Task: estimate the DFT-LDA result for GeI3 in R-3.
Answer: electron band mass 0.71 m_e

Task: estimate the r2SCAN+D3(BJ) result for TeAsI in P21/m.
Answer: electron band mass 0.24 m_e

Task: estimate the rVV10 result for C8O4S2 in Pnnm (fixed C8O4Se2 cell) (remark: doubtful).
Answer: electron band mass 2.68 m_e

Q: What does DFT-LDA give for Tl2MgBr2Cl2 in I4/mmm?
A: The electron band mass is 0.36 m_e.